First-principles data

compound	space group	system	functional	remark	⁶⁹Ga isotropic hyperfine coupling [MHz]	anisotropic part (A∥ − a_iso)/2 of the ⁶⁹Ga hyperfine interaction [MHz]
wurtzite gallium nitride	P6₃mc	magnesium-magnesium pair (Mg_Ga–Mg_Ga), charge -1, spin 1/2, about Cs symmetry, nucleus: Ga with 4 N at 1.92 to 1.97 Å, 4.53 Å from the atom with the most spin, mean of 2 alike	r2SCAN on HSE06 geometries	the isotropic part lacks core polarization; in a test radical the isotropic part was over 25% off the all-electron value	-19.3	1.31